Calculated properties

PBEsol on HSE06 geometries run on m-hafnium oxide, (Cu_i–Sn_Hf) defect complex, charge 0, spin 1/2, about C1 symmetry, nucleus: O with 3 Hf at 2.12 to 2.26 Å and 1 Sn at 2.21 Å, 2.21 Å from the atom with the most spin (remark: this charge is never the stable one) finished: isotropic hyperfine parameter a for ¹⁷O = -51.8 MHz, A_dip(¹⁷O) (A∥ = A_iso + 2A_dip) = -6.38 MHz, ¹⁷O quadrupole coupling constant = -2.02 MHz, Voronoi spin population of the atom = 0.054 electrons